Q: What does vdW-DF3-opt2 give for ordered In₀.₂₅Ga₀.₇₅As (Pmm2, #25) (+1% biaxial strain in the (010) plane)?
A: The cell volume per atom is 24.6 Å3/atom.

Q: What does DFT-r2SCAN give for Ta₃InB (Pm3̄m, #221) (on the lattice of Zr3InB)?
A: The electronic density of states near the Fermi level (within about 0.2 eV) is 1.253 states/eV per atom, the intraband plasma frequency ωp (isotropic average) is 3.196 eV and the (ρλ)_avg over directions is 11.81 10⁻¹⁶ Ω m².

Q: What does HISS give for W7Ag (C2/m)?
A: The electronic density of states near the Fermi level (within about 0.2 eV) is 0.291 states/eV per atom.

Q: What does SCAN give for Ga₄AsP₂Sb (I4̄, #82) (remark: doubtful: it includes the strain energy of another functional's geometry)?
A: The ΔE_mix vs. I4̄2m Ga₄P₃Sb and I4̄2m Ga₄As₃Sb is -2.391 meV per atom.

Task: estimate the DFT-r2SCAN result for Ca3MgO4 (Cmmm) (+1.6% uniaxial strain along [001]).
Answer: calculated min. direct gap 4.532 eV

Task: estimate the PET-OMat-S (machine-learned potential) result for AgInSnS₄ (I4̄, #82).
Answer: G_VRH 14.61 GPa, E_Hill 36.87 GPa, elastic constant C11 36.85 GPa, elastic constant C12 17.84 GPa, elastic constant C13 20.93 GPa and elastic constant C33 39.25 GPa

Task: estimate the DFT-r2SCAN result for Cu₂TlAlOSe₃ (P1, #1) (remark: without LO-TO splitting).
Answer: highest optical phonon frequency at Γ 684 cm⁻¹

Q: What does DFT-PBEsol give for Ba₃Sb₂O₈ (R3̄m, #166) (-2.4% biaxial strain in the (0001) plane) (remark: without LO-TO splitting)?
A: The highest optical phonon frequency at Γ is 751 cm⁻¹.